DFT results

With HISS, we obtain for tetragonal Al3CoPt2 in P4/mmm, tetragonal (remark: without LO-TO splitting) a highest optical phonon frequency at Γ of 407 1/cm.
With r²SCAN, we obtain for trigonal Ba2O2SeTeZn2 in P3m1, trigonal a formation energy from the elements of -1.9 eV per atom.
Calculations on tetragonal BaCuSn3 in I4mm, tetragonal with MACE-MPA-0 (machine-learned potential) yield a lowest optical phonon frequency at Γ (imaginary shown as negative) of 57.88 1/cm.
With PBEsol, we obtain for orthorhombic ordered InP0.25As0.25Sb0.5 in Pmm2, orthorhombic a formation energy from the elements of -0.1 eV per atom.